DFT results

A vacant oxygen site in monoclinic ZnGaInO₄ (P2/m) (cation-ordered supercell, global-minimum configuration found per charge state) was studied in DD-r2SCAN (remark: its two charges lie on unlike sites or axes; not checked against measurements), where its ε(0/2+) − E_v equals 3.07 eV, its pressure derivative of the (+2/0) level position above the valence-band maximum equals -37 meV/GPa and its pressure coefficient of the depth of the (+2/0) charge transition level below the conduction band edge equals 60 meV/GPa.

Within r2SCAN with HSE06 band edges + a polaron self-interaction correction, interstitial lithium in triclinic ordered Hf₀.₅Zr₀.₅O₂ (P1̄) (ordered phase of the alloy) (remark: a lower state may be missing; such peaks were too low in GaN) is found to have a vertical emission energy for radiative hole capture by the 0 state of 4.22 eV.

H-saturated Si(111) (one H bonded to each top Si atom) after 1.7 HF per nm² have been adsorbed (in-plane supercell area: 1.15 nm2) was studied in RPBE//r2SCAN+rVV10 (remark: a rebuilt layer, which a real surface needn't reach; r2SCAN+rVV10 missed its lab check on level shifts), where its vacuum-level shift ΔE_vac from the unmodified surface, with the slab-interior potential as reference equals 0.25 eV.

Within scalar-relativistic r2SCAN, a neutral Tc atom interacting with a neutral Pd atom in vacuum (putative electronic ground state) is found to have a highest occupied molecular orbital (HOMO) energy at r = 0.3 Å of -3.77 eV, a highest occupied molecular orbital (HOMO) energy at r = 0.35 Å of -4.86 eV, a highest occupied molecular orbital (HOMO) energy at r = 0.4 Å of -4.15 eV, a highest occupied molecular orbital (HOMO) energy at r = 0.45 Å of -3.96 eV, a highest occupied molecular orbital (HOMO) energy at r = 0.5 Å of -4.95 eV and a highest occupied molecular orbital (HOMO) energy at r = 0.6 Å of -4.51 eV.

Within HSE06, a Si dangling bond (backed by three Si, a centre of the Pb family) near the interface of Si(110) surface covered with SiO₂ (1.0 angstroms inside the silicon from interface 1) (remark: one site in one model; this method missed its lab check) is found to have a Fermi-contact term A_iso for Si-29, atom of highest spin density, q = 0 of -249.6 MHz.

Sr-substituted m-phase HfO₂ (P21/c) with a Sr cation fraction of 9.38% and a compensating O-vacancy fraction of 4.69% (relaxed lattice parameters and positions (zero stress), one Hf₂₉Sr₃O₆₁ SQS, no configurational averaging) was studied in r2SCAN+rVV10, where its average Born effective charge of Sr equals 2.58 e, its average Born effective charge of Hf equals 5.05 e and its average Born effective charge of O equals -2.53 e.

TiO₂ in the rutile structure with Ce occupying 3 of the Ti sites in 8 formula units (single SQS, zero stress, space group C2, ideal rutile axes with a ≤ b) was studied in PBEsol (remark: not checked against measurements), where its a-axis lattice constant equals 4.882 Å, its lattice constant b equals 4.882 Å, its lattice parameter c equals 3.177 Å, its cell volume divided by the number of formula units equals 37.78 Å³ and its maximum deviation of the cell angles from 90° equals 3.8 deg.

wurtzite GaN with Zn on 16.7% of the cation sites and Ti on 16.7% of the cation sites ((0001) film at 0% biaxial strain, one quasi-random Ga32Zn8Ti8N48 cell, single domain) was studied in r2SCAN (remark: the same calculation in r2SCAN+rVV10 missed its lab check), where its piezoelectric charge constant d33,f of a clamped film, perpendicular to the film plane equals 2.80 pm/V.

An O atom (bonded to 3 In and 1 Zn; 3.40 Å from the defect) at an O vacancy holding one H (charge -1; as H on metal; the missing O was bonded to 2 In and 2 Zn; nearest metals Ga at 1.6 Å, In at 1.6 Å, Zn at 2.1 Å, Ga at 3.2 Å and Zn at 3.4 Å) in amorphous In-Ga-Zn oxide (In:Ga:Zn = 3:1:1) was studied in r2SCAN (remark: such values missed their lab check; a learned potential made the glass; it may ionize in a larger cell; metals trap two of the electrons, and in HSE06 such forms are almost never as stable as charge +1), where its C_Q(¹⁷O) equals -1.76 MHz and its EFG asymmetry parameter η equals 0.70.

the gas-phase abstraction Si(CH3)3(N(CH3)2) + CH3 → Si(CH2)(CH3)2(N(CH3)2) + CH4 was studied in transition-state theory with Eckart tunneling on ωB97M-V//ωB97X-D3(BJ), where its decadic logarithm of the reaction rate constant in cm³ per molecule per second at 100 °C in the high-pressure limit equals -19.3, its decadic logarithm of the reaction rate constant in cm³ per molecule per second at 200 °C in the high-pressure limit equals -18.2, its decadic logarithm of the reaction rate constant in cm³ per molecule per second at 300 °C in the high-pressure limit equals -17.4 and its decadic logarithm of the reaction rate constant in cm³ per molecule per second at 400 °C in the high-pressure limit equals -16.7.

Within HSE06 ΔSCF on r2SCAN geometries, an O atom (neighbours Zn at 1.90 Å (which has 4 O), Zn at 2.17 Å (5 O), In at 2.20 Å (4 O), In at 2.34 Å (6 O); 2.48 Å from the defect) at interstitial H (charge -1; as H on metal; nearest metals Zn at 1.8 Å, In at 1.9 Å, Zn at 2.9 Å, Ga at 3.0 Å and Zn at 3.2 Å) in amorphous 1:1:2 indium-gallium-zinc oxide (remark: not checked against measurements; a learned potential made the glass; usually not the lowest form at this charge; without the cell's charged background, about 0.2 eV higher per unit of positive charge) is found to have an E_B(O 1s) − ⟨E_B(O 1s, defect-free film)⟩ of -0.77 eV.

the aqueous-phase reaction in which peroxyacetic acid oxidizes the Ge-Ge bond of the germanium model cluster GeH(GeH₃)(OH)-GeH₃ (microsolvated by 3 additional H2O, c(etchant) = 1 mol/L, oxidation in multiple steps) was studied in LC-ωPBE-D3(BJ)/SMD//B3LYP-D4 (remark: this method missed its lab check; the change with temperature is unreliable; ωB97M-V's barriers for Ge and SiGe are far above those from measured etch rates), where its decadic logarithm of the Eyring–Polanyi rate per bond in s⁻¹ at 80 °C with etchant at 1 mol dm⁻³ equals -8.0.

Within RPBE//rev-vdW-DF2, the reaction Co(acac)2* + H* → Co(acac)* + Hacac* on Co/Si-terminated CoSi(100) (Hacac: acetylacetone (enol), acac: acetylacetonate) (remark: this method puts whole depositions too far uphill) is found to have a reaction energy E_rxn, non-interacting separate adsorbates of -0.26 eV.

a freestanding Al₂O₃ thin film with (100) surfaces and 6 cation layers derived from the bulk θ structure (C2/m) (indexed on a 11.8 × 2.9 × 5.6 Å cell, 2×1 cell, with 1 × (O added as a peroxide) on each face per 33 Å² cell) was studied in r2SCAN+rVV10 (remark: not checked against measurements; the k-mesh can miss a band edge), where its two-surface average ionization energy (IE) equals 7.23 eV, its electron affinity averaged over both surfaces equals 2.04 eV and its computed band-gap energy (counting any surface states) equals 5.19 eV.

substitutional F on the O site in amorphous In-Zn-O (In:Zn = 1:5) (charge -1, as a fluoride ion, with two electrons trapped near it, with F bonded to Zn at 2.05 Å, In at 2.20 Å) was studied in r2SCAN (remark: a learned potential made the glass; in a larger cell the conduction band may take its electrons), where its ω_max of the defect (harmonic, host fixed) equals 298 cm-1 and its net charge on that F (Bader partitioning) equals -0.81 e.

Within HSE06, a C atom (bonded to 1 C at 1.47 Å and 3 Si at 1.83 to 1.92 Å; bonded to the added C; 3.4 Å into the 4H-SiC from the interface at the C face (000-1) of 4H-SiC) at interstitial C (charge -1; spin moment 1 μB; 2.2 Å into the 4H-SiC from the interface at the C face (000-1) of 4H-SiC) in a stack of SiO2 on the polar faces of 4H-SiC (remark: one small model of the interface) is found to have a carbon partial atomic charge (IAO scheme, ground state) of -0.80 e.

Within r2SCAN, an In atom (bonded to 6 O; to 5 O without the defect; 3.32 Å from the defect) at an O vacancy (charge +2; the missing O was bonded to 3 In and 1 Zn; nearest metals In at 2.4 Å, In at 2.6 Å, Zn at 2.6 Å, In at 2.7 Å and In at 3.3 Å) in amorphous 4:1:1 indium-gallium-zinc oxide (remark: not checked against measurements; a learned potential made the glass; without the cell's charged background, about 0.2 eV higher per unit of positive charge; with the core hole its sign may differ) is found to have an initial-state In 1s core-level shift (CLS) from the mean In binding energy in the defect-free film of 0.12 eV and a defect-induced initial-state shift in the In 1s binding energy of the same atom of -0.09 eV.

the MoHO₂Br/Mo(110) adsorption system was studied in rev-vdW-DF2 (remark: this method missed its lab check; some starts fell apart, so it may be short-lived), where its E_f (vs. Mo(s), HBr(g), H₂O(g), H₂(g)) equals -4.46 eV.

the surface reaction RhF₆(ads) + Zn(ads) → RhF₅(ads) + ZnF(ads) on Rh(111) was studied in harmonic transition-state theory on optB88-vdW//rev-vdW-DF2 (remark: the same calculation in rev-vdW-DF2 missed its lab check on barriers; the path may rise further; only an estimate, as no saddle converged), where its log10 of the reverse rate coefficient in s⁻¹ per surface site at 300 °C, for unit coverages of the reacting species equals -2.9.

Within PBEsol + Boltzmann transport with a constant mean free path, hexagonal Sn₅Rh₆B₂ (P6̄2m) (r²SCAN geometry) (remark: not checked against measurements) is found to have an orbital MR (B ⊥ I, Bλ = 100 T nm, three-axis average) of 3.5 %, an orbital MR (B ⊥ I, Bλ = 1000 T nm, three-axis average) of 80 %, a three-axis-averaged longitudinal orbital magnetoresistance at Bλ = 100 T·nm of 1.9 % and a three-axis-averaged longitudinal orbital magnetoresistance at Bλ = 1000 T·nm of 20 %.

an extra Ni atom in amorphous CaMgSi2O6 (charge 0, mean over cells) was studied in r2SCAN (remark: not checked against measurements; a learned potential made the glass), where its migration energy barrier to a distance of 10 Å, referenced to the lowest site equals 2.04 eV.

gaseous NCCHO (10 Pa diluted in 100 Pa N₂) was studied in unimolecular rate theory on CCSD(T)//PBE0-D3(BJ) (remark: the same calculation in ωB97M-V missed its lab check on main-group rates; faster routes may be missing), where its lg(k/s⁻¹) at 100 °C, total for one-step unimolecular decomposition equals -24.5, its lg(k/s⁻¹) at 200 °C, total for one-step unimolecular decomposition equals -16.7, its lg(k/s⁻¹) at 300 °C, total for one-step unimolecular decomposition equals -11.6, its lg(k/s⁻¹) at 400 °C, total for one-step unimolecular decomposition equals -8.1 and its temperature for a total one-step unimolecular decomposition rate of 0.01 s⁻¹ equals 710 °C.

the gas-phase dissociative electron attachment e⁻ + SbH2(OMe) → SbH(OMe)⁻ + H was studied in ωB97M-V//ωB97X-D3(BJ) (remark: not checked against measurements), where its thermochemical threshold at 0 K equals 1.49 eV.

Within CCSD(T)//ωB97X-D3(BJ), GeFBr⁻ formation by electron attachment to gas-phase GeFBr₂ with loss of a neutral bromine atom (remark: not checked against measurements) is found to have a thermochemical threshold at 0 K of 0.02 eV.

Within B2GP-PLYP-D3(BJ)//ωB97X-D3(BJ), the gas-phase dissociative ionization e⁻ + CuCp(PH3) → Cu(PH3)⁺ + Cp + 2 e⁻ (remark: not checked against measurements) is found to have a thermochemical threshold at 0 K of 9.61 eV.

anatase TiO2 with 4 Ge for Ti in 8 formula units (one quasi-random cell, stress-free, space group P2221) was studied in r2SCAN+rVV10 (remark: not checked against measurements), where its mean germanium–ligand distance equals 1.892 Å, its effective coordination number of Ge equals 6, its mean titanium–ligand distance equals 1.940 Å and its effective coordination number of Ti equals 6.

The reaction Si-O + NH3 → Si-NH2 + H-O of one molecule with one Si-O bond in OSG (SiCOH) with one methyl group per three Si atoms (modeled as Si₃₀C₁₀O₅₅H₃₀) (one bond chosen as representative, 1.62 Å long, coordination 4 O at the attacked Si and 2 Si at the leaving O, angle at that O 137°) was studied in PBE0-D3(BJ) on r2SCAN+rVV10 geometries (remark: barely checked against measurements; the glass is a bond-switching model; probably about 0.2 eV too low, to judge by coupled cluster on molecules), where its ΔE‡ (relative to the separated gas molecule and glass) equals 1.65 eV and its barrier to reaction from the molecule's energetically most favourable state beside the bond equals 1.90 eV.

Within harmonic transition-state theory on r2SCAN+rVV10//rev-vdW-DF2, the surface step HBr* + O* → OH* + Br* over Si-terminated Mo₅Si₃(110) (remark: the same calculation in rev-vdW-DF2 missed its lab check on barriers) is found to have a lg(k_f/s⁻¹) at 200 °C, site-normalised, unit coverages of 11.6, a lg(k_f/s⁻¹) at 300 °C, site-normalised, unit coverages of 11.7, a lg(k_f/s⁻¹) at 400 °C, site-normalised, unit coverages of 11.8 and a log10 of the reverse rate coefficient in s⁻¹ per surface site at 300 °C, for unit coverages of the reacting species of 1.5.

the surface reaction SiH₂Br₂(a) → SiHBr₂(a) + H(a) on the Si termination of hexagonal MoSi₂(101̄1) was studied in rev-vdW-DF2 (remark: not checked against measurements; the surface itself rearranges), where its reaction energy E_rxn, non-interacting separate adsorbates equals -0.95 eV.

Within B3LYP-D4/C-PCM with no outer waters, [Si(C₆H₄O₂)₂(OH)₂]²⁻(aq) (octahedral, singlet, ligand bound by 4 phenolic O; ligand, in any protonation state: catecholate) is found to have a highest harmonic vibrational frequency of 3835 cm-1.

interstitial H in amorphous In-Zn-O with an In/Zn atomic ratio of 5/1 (sample average) was studied in HSE06 (relaxed in HSE06) + transition-state theory with r2SCAN prefactors (remark: a learned potential made the glass; the activation energy is too high, to judge by measurements), where its Arrhenius activation energy of the defect diffusivity (q = +1, 100–400 °C) equals 1.17 eV.

Within TASK on r2SCAN geometries, Si-site-doped SiGe (F-43m) with 2.2×10²⁰ Al atoms per cm³ (0.926% of that sublattice) (ordered-alloy model without spin-orbit coupling, periodic arrangement of neutral dopant atoms, undoped bulk r2SCAN cell dimensions) (remark: not checked against measurements) is found to have a free-hole-to-acceptor ratio p/N_A of 1.